Calculated properties

the transition state for diffusion of N into the stepped Ru(10-15) surface, the most weakly bound atom of an adsorbed layer of 9.9 N atoms/nm² (10 per cell), with the others left on the surface, between its most stable site on the surface and that up to 2.15 Å deep / rev-vdW-DF2 (remark: rough, as the saddle is mainly a motion of other atoms; the saddle leads to a state with another adatom moved) / N vibrational frequency (lower of two transverse modes, frozen lattice): 532 cm-1 / higher of the two N vibrational frequencies perpendicular to the path (host atoms fixed): 662 cm-1
barrier-top configuration for N diffusion into stepped Mo(321), weakest-bound atom of a 10.8 atoms/nm² N adlayer (6 per supercell), between its preferred adsorption site and its preferred subsurface site in the top 2.15 Å, others still adsorbed / rev-vdW-DF2 (remark: a whole plane shifted sideways, so it may depend on the slab's size) / N vibrational frequency (lower of two transverse modes, frozen lattice): 429 cm-1 / higher of the two N vibrational frequencies perpendicular to the path (host atoms fixed): 700 cm-1